Simulation summary

Within r2SCAN, Sc3RhInGa2Ge2 (Amm2) is found to have a states at the Fermi level per eV per atom of its element (Sc 3d) of 0.54, a states at the Fermi level per eV per atom of its element (Rh 4d) of 0.21, a states at the Fermi level per eV per atom of its element (In 5s) of 0.008, a states at the Fermi level per eV per atom of its element (In 5p) of 0.15, a states at the Fermi level per eV per atom of its element (Ga 4s) of 0.013 and a states at the Fermi level per eV per atom of its element (Ga 4p) of 0.13. Within r2SCAN+U+rVV10, NiC4O4·6H2O (P21/c) is found to have a mean electron mass of 3.60 m_e. Ru5Rh (Amm2, orthorhombic) was studied in r2SCAN, where its interband ε2 (3 eV) equals 34 and its interband ε2 (5 eV) equals 8.4. Within r2SCAN, TlTa(AsO4)2 (P-3m1, trigonal) is found to have an energy of formation of -1.78 eV/atom.